compound  theory  remark  result
Na(110) on Ti2N(101) (anti-rutile structure)  r2SCAN+rVV10  -  separation work 1.11 J/m^2; adhesion work (no more than twice the surface energy of the metal) 0.526 J/m^2; contact angle 0 degrees; metal–substrate distance 2.26 Å
film of Re (0001) on ZnO₂H₂ (010)  r2SCAN+rVV10 with HSE06 band edges  this method failed a lab check: a barrier's change between two metals on one substrate  ΦBn 1.54 eV; ΦBp 3.38 eV
monoclinic Ga₂O₃ (100)/CdSnAs₂ (100)  r2SCAN+rVV10  -  ideal work of separation (W_sep) 0.260 J/m^2; shortest film–substrate distance 2.69 Å; interface dipole potential 0.568 eV
Bi (0001)/ZnSb (001)  r2SCAN+rVV10  this method failed a lab check: work of separation  ideal work of separation (W_sep) 0.369 J/m^2